Compound & Symmetry & Case & Method & Result \\
\hline
Hf$_2$C & P$\bar{3}$m1 & - & PBEsol & formation energy -0.7 eV per atom \\
In3AlS6 & R3 & - & MACE-MPA-0 (machine-learned potential) & lowest q = 0 optical phonon frequency ν$_{opt}$ (minus sign if imaginary) 64.54 1/cm \\
LiRhS2 & P-3m1 & +4.5% shear strain between [0001] and [1-100] & r2SCAN+D3(BJ) & E(ε) − E(0) 3.652 meV atom⁻¹; shear stress 1.677 GPa \\
Ca$_3$As$_2$P & P$\bar{6}$2m & - & r2SCAN+rVV10 & formation energy -1.3 eV per atom \\
Pb$_2$ZrTiO$_6$ & Pm & - & r2SCAN & Ti–neighbour distance averaged over the 5 closest atoms 1.928 Å; Zr–neighbour distance averaged over the 5 closest atoms 2.037 Å \\
RbBeCl$_3$ & Cmc2$_1$ & - & r2SCAN & CBM effective mass 0.46 mₑ \\
PbGe3O8 & R-3 & - & PBEsol & arithmetic mean of the Voigt and Reuss shear moduli 105.3 GPa; Hill-averaged Young's modulus 268.9 GPa; highest phonon frequency at q = 0 for the cell used in the calculation 733.7 1/cm; ν (Hill average) 0.278; polycrystalline longitudinal sound velocity 6.592 km/s; S-wave velocity of the polycrystalline material 3.658 km/s \\
NiPdAu$_2$In$_8$ & I4/mmm & on the lattice of NiPdAu2Sn8 & HSE06 & D(E) averaged from about 0.4 eV below to about 0.4 eV above E$_F$ 0.330 states/eV per atom \\